Computed values

At the r2SCAN+rVV10 level, NH<sub>2</sub> adsorbed on the clean β-Si<sub>3</sub>N<sub>4</sub>(10-10) surface (non-dissociative adsorption, θ = 0.76 nm⁻²) (remark: a bond of the surface opens) shows a shortest bond from adsorbate N to surface Si of 1.69 Å and a maximum adsorption-induced N–H bond length change of -0.020 Å.
At the rev-vdW-DF2 level, the CH<sub>3</sub>CH(CH<sub>3</sub>)NH adsorbate on the Co/Si-terminated CoSi<sub>2</sub>(110) facet shows a shortest N–Si bond length between adsorbate and surface of 1.93 Å, an intramolecular C–C bond length of the adsorbed species of 1.52 Å and an intra-adsorbate C–N bond length of 1.50 Å.